DFT results

hybrid DFT (HSE06) run on θ-Al2O3 (space group C2/m, No. 12), vacancy–H complex (Vac_Al–H_i), charge -1, spin 1/2, on the Al site with 4 O at a mean 1.77 Å, about Cs symmetry, nucleus: Al with 4 O at 1.75 to 1.80 Å, 4.32 Å from the atom with the most spin, mean of 2 alike finished: ²⁷Al quadrupolar coupling constant = 5.57 MHz, ηQ = 0.68, atomic spin population (Voronoi partitioning) = 0.000 electrons
DD-PBE0 on HSE06 geometries run on wurtzite AlN (space group P6_3mc, No. 186), B–Li complex (BAl–LiAl), charge -1, spin 1/2, about C1 symmetry, nucleus: Al with 4 N at 1.86 to 1.96 Å, 1.96 Å from the atom with the most spin finished: ²⁷Al quadrupolar coupling constant = 6.94 MHz, atomic spin population (Voronoi partitioning) = 0.001 electrons